Calculated properties

Compound	Symmetry	System	Method	Calculated band gap [eV]
Ag2 Ba1 Ga3	P6/mmm	with the lattice vectors of BaAg2Sn3	HSE	0.00
Al3 Ru4 W1	I4/mmm	uniaxial strain ε = -0.75% along [100]	GGA-PBEsol	0.00
Al3 In1 P1 Sb3	R3m	with the lattice vectors of GaAl3PSb3	HSE12s	1.15
Br4 Ga1 Hg1	P-1	at 3 gigapascals	B1WC	3.35